Simulation summary

SbFeO₃ [P4mm, no. 99]; vdW-DF-cx; calculated E_gap 0.56 eV
Al₃P₂As [P3m1, no. 156], +1% uniaxial strain along [0001]; TPSS; calculated E_gap 1.69 eV
InScO3 [P3m1], -1.2% biaxial strain in the (11-20) plane; HSE06; calculated E_gap 3.67 eV
Al₂B₃N₅ [Cm, no. 8], -4.5% biaxial strain in the (001) plane, other dimensions held; PW91; calculated E_gap 2.28 eV